According to harmonic transition-state theory on rev-vdW-DF2, the surface reaction BH2Br_ads → BH2_ads + Br_ads on single-crystal Mo(111) (remark: this method missed its lab check on barriers; no saddle, as the path falls straight to the products; a reactant or product has no intact minimum) has a lg(k_rev/s⁻¹) at 300 °C, site-normalised, unit coverages of -2.5.
At the B2GP-PLYP-D3(BJ)//ωB97X-D3(BJ) level, the gas-phase dissociative ionization e⁻ + Fe(C2Me2)(CO)3 → Fe(CO)3⁺ + MeC≡CMe + 2 e⁻ (C2Me2: 2-butyne) (remark: not checked against measurements) shows a minimum energy thermochemically required for the reaction at 0 K of 10.23 eV.